Formula  Space group  Case  Method  Volume [Å³ per atom]
TiSn2S3Se3  R3  -1% uniaxial strain along [11-20]  HSE06+D3  24